First-principles data

Q: What does r2SCAN give for CaMgZn in Pnma (remark: metallic, and in good metals electrons carry most of the heat)?
A: The ratio of bulk to shear moduli (K/G) is 2.01, the speed of longitudinal sound waves is 4.65 km s⁻¹, the shear-wave speed c_s is 2.54 km s⁻¹, the average acoustic velocity is 2.84 km s⁻¹, the characteristic Debye temperature Θ is 291 K and the κ_min is 0.64 W m⁻¹ K⁻¹.

Task: estimate the r2SCAN result for CaLaZn2Si2 in P-3m1 (remark: metallic, and in good metals electrons carry most of the heat).
Answer: ratio of bulk to shear moduli (K/G) 1.34, speed of longitudinal sound waves 5.42 km s⁻¹, shear-wave speed c_s 3.32 km s⁻¹, average acoustic velocity 3.67 km s⁻¹, characteristic Debye temperature Θ 390 K and κ_min 0.86 W m⁻¹ K⁻¹